Calculations on SnPdCu2 [R3m] (at p = 2.5 GPa) with DFT-r2SCAN yield a DOS within ~0.2 eV of EF of 0.301 states/eV per atom.
With DFT-r2SCAN, we obtain for PdB [Cmcm] a DOS within ~0.2 eV of EF of 0.361 states/eV per atom and an average electron speed at the Fermi level of 5.609 10⁵ m/s.
With vdW-DF, we obtain for Ca6AlSnO2 [Fm-3m] (-1.5% biaxial strain in the (001) plane) a DOS within ~0.2 eV of EF of 0.557 states/eV per atom.
Calculations on Cu8Hg [I4/mmm] with r²SCAN+SOC yield a DOS within ~0.2 eV of EF of 0.289 states/eV per atom.
With DFT-PBEsol, we obtain for PbMoTiC [P6_3mc] a DOS within ~0.2 eV of EF of 0.406 states/eV per atom, a Voigt–Reuss–Hill shear modulus of 72.12 GPa, a Hill-averaged Young's modulus of 183.9 GPa, an elastic stiffness coefficient c11 of 227.6 GPa, an elastic stiffness coefficient c12 of 74.53 GPa and an elastic stiffness coefficient c13 of 99.08 GPa.
With rev-vdW-DF2, we obtain for Al4CoRh2 [P4/mmm] a DOS within ~0.2 eV of EF of 0.490 states/eV per atom.
Calculations on Co3FeSc2 [R-3m] ((0001) biaxial strain, ε = -0.8%) with DFT (LDA) yield a DOS within ~0.2 eV of EF of 0.991 states/eV per atom, a spin polarisation in the vicinity of the Fermi level of -19.67 % and a largest on-site spin moment of 1.375 Bohr magnetons.
Calculations on Mg2NbZr3C2 [P3m1] with N12 yield a DOS within ~0.2 eV of EF of 0.873 states/eV per atom.
Calculations on CuNi [Pmma] (on the lattice of CuPt) with TM yield a DOS within ~0.2 eV of EF of 1.210 states/eV per atom, an average electron speed at the Fermi level of 2.160 10⁵ m/s, a spin polarisation in the vicinity of the Fermi level of -65.40 % and a largest on-site spin moment of 0.445 Bohr magnetons.
With DFT-PBEsol, we obtain for TiCo5 [Cm] (-0.75% biaxial strain in the (010) plane) a DOS within ~0.2 eV of EF of 0.978 states/eV per atom, a spin polarisation in the vicinity of the Fermi level of -29.27 %, a largest on-site spin moment of 1.259 Bohr magnetons, a strain energy per atom of 1.168 meV/atom and a direction-averaged in-plane stress σip (positive for tension) of -2.267 GPa.
With MS1, we obtain for AlAuZn2 [P4/mmm] (fixed Ag2AuAl cell) a DOS within ~0.2 eV of EF of 0.339 states/eV per atom.
Calculations on VW2S3Se3 [Cm] ((100) biaxial strain, ε = +3%) with mBEEF yield a DOS within ~0.2 eV of EF of 0.363 states/eV per atom.
With HSE12, we obtain for In3Pt [I4/mmm] a DOS within ~0.2 eV of EF of 0.338 states/eV per atom and an average electron speed at the Fermi level of 12.11 10⁵ m/s.
With DFT-PBEsol, we obtain for Pt3Sc2Ca [P4/mmm] a DOS within ~0.2 eV of EF of 0.542 states/eV per atom, a Voigt–Reuss–Hill shear modulus of 36.95 GPa, a Hill-averaged Young's modulus of 99.87 GPa, an elastic stiffness coefficient c11 of 139.5 GPa, an elastic stiffness coefficient c12 of 107.0 GPa and an elastic stiffness coefficient c13 of 88.39 GPa.
Calculations on In2BP2As [Cm] with DFT-PBEsol yield a DOS within ~0.2 eV of EF of 0.037 states/eV per atom, a Voigt–Reuss–Hill shear modulus of 41.95 GPa, a Hill-averaged Young's modulus of 107.1 GPa, a VRH Poisson's ratio of 0.277, a hardness (Vickers, empirical estimate) of 6.335 GPa and a vL (polycrystal) of 5.181 km s⁻¹.
With DFT-PBEsol, we obtain for NiHfC2 [P4/nmm] a DOS within ~0.2 eV of EF of 0.272 states/eV per atom, a Voigt–Reuss–Hill shear modulus of 126.5 GPa, a Hill-averaged Young's modulus of 325.6 GPa, an elastic stiffness coefficient c11 of 401.0 GPa, an elastic stiffness coefficient c12 of 196.2 GPa and an elastic stiffness coefficient c13 of 135.5 GPa.
With optB88-vdW, we obtain for B3AlN3Sb [Pm] a DOS within ~0.2 eV of EF of 0.142 states/eV per atom.
Calculations on Cu2CeLaSi2 [P-3m1] with DFT-HSE06 yield a DOS within ~0.2 eV of EF of 0.255 states/eV per atom, a spin polarisation in the vicinity of the Fermi level of 19.65 % and a largest on-site spin moment of 0.971 Bohr magnetons.
Calculations on Cu2PtMn [P4/mmm] (at p = 2.5 GPa) with DFT-r2SCAN yield a DOS within ~0.2 eV of EF of 0.209 states/eV per atom, an average electron speed at the Fermi level of 7.486 10⁵ m/s, a spin polarisation in the vicinity of the Fermi level of -11.40 %, a largest on-site spin moment of 4.152 Bohr magnetons and an orbital magnetic moment μL of the most magnetic species of 0.014 Bohr magnetons.
With HSE12s, we obtain for SnTi3 [Pm-3m] ((001) biaxial strain, ε = +1.6%) (remark: doubtful: the average over energy may be far from the value at the Fermi level itself, and can even change the other way) a DOS within ~0.2 eV of EF of 0.869 states/eV per atom.
Calculations on In2CsP [I4_1/amd] with DFT-HSE06 yield a DOS within ~0.2 eV of EF of 0.552 states/eV per atom.
Calculations on YSc2Pb4 [Immm] with DFT-PBEsol yield a DOS within ~0.2 eV of EF of 0.577 states/eV per atom.
Calculations on Sn2NbS2Se4 [P3m1] ((0001) biaxial strain, ε = +1.2%) with SCAN+rVV10 yield a DOS within ~0.2 eV of EF of 0.590 states/eV per atom, a strain energy per atom of 3.448 meV/atom and a direction-averaged in-plane stress σip (positive for tension) of 1.403 GPa.
Calculations on CaLaIrZn [Amm2] (-0.75% uniaxial strain along [001]) with TM yield a DOS within ~0.2 eV of EF of 0.671 states/eV per atom and an average electron speed at the Fermi level of 3.559 10⁵ m/s.